Calculations on substitutional Sb on the Mo site in CMo (space group P6₃/mmc) (1 in every 18 substituted) with optB86b-vdW yield an average DOS within approximately ±0.4 eV of the Fermi level of 0.339 states/eV per atom.

With PBE+D3(BJ), we obtain for a free-standing 2D crystal of AsSSbTe₂ (biaxially strained in-plane by +1.5%) (remark: doubtful) a valence band maximum below the vacuum level of 6.10 eV.

With PBE+D3(BJ), we obtain for I substituting for Se in NbSSe (space group P-6m2) (1 in 8) a substitution energy E_sub of -0.28 eV.

With PET-MAD-S 1.6+D3(BJ) (machine-learned potential), we obtain for Al₅As₃PSb (space group Imm2) a Hill shear modulus of 38.10 GPa, a Young's modulus E in the Hill approximation of 96.28 GPa, a Voigt-Reuss-Hill Poisson ratio ν_VRH of 0.264, a Vickers hardness predicted by an empirical model of 5.753 GPa, a polycrystalline longitudinal sound velocity of 5.699 km/s and a speed of sound (shear waves, polycrystal) of 3.229 km/s.

Calculations on a GaInN₂(11-20) slab (space group R3m) (10.2 Å thin film) with GGA-PBEsol yield an E_vac − E_CBM of 4.74 eV.

Calculations on a free-standing 2D crystal of Ga₃In₃S₃SeTe₂ with GGA-PBEsol yield an average nearest-neighbor distance of 2.524 Å, a thickness t measured between outermost atomic centres of 5.119 Å, a lattice parameter along the a axis of 6.753 Å, a mean Se–neighbor distance (3 nearest neighbors) of 2.457 Å and a mean Te–neighbor distance (3 nearest neighbors) of 2.647 Å.

Calculations on HfO₈TaTi₂ (space group C2/m) with GGA-PBEsol yield a total magnetic moment per atom of 0.08 μ_B/atom.

Calculations on the neutral H vacancy in H₃Mg₃N (space group Pm-3m) (calculated in a cell of 56 atoms) with GGA-PBEsol yield a mean radial displacement of the defect's first coordination shell (positive outward) of 0.028 Å and a maximum displacement of a host atom from its unrelaxed position of 0.028 Å.

With vdW-DF-cx, we obtain for a Co(001) slab (space group Fm-3m) (14.0 Å thin film) a total magnetic moment per atom of 1.62 μ_B/atom.

Calculations on an AsMn(100) slab (space group Pnma) (8.1 Å thin film) with GGA-PBE yield a workfunction of 4.76 eV.

Calculations on a neutral native Fe interstitial in FeH₆Sr₂ (space group Fm-3m) (calculated in a cell of 36 atoms) with GGA-PBE (remark: doubtful: the moment doesn't fit the electron count, so bands are partly filled on this k-mesh) yield a M_tot per cell of 2.646 μ_B and a max. atomic spin moment m_s of 2.005 μ_B.

Calculations on AlAsGaP (space group Pm) with r²SCAN (remark: doubtful: it includes the strain energy of another functional's geometry) yield a mixing energy relative to Al₂PAs and Ga₂PAs in the Pmn21 structure of 3.072 meV/atom.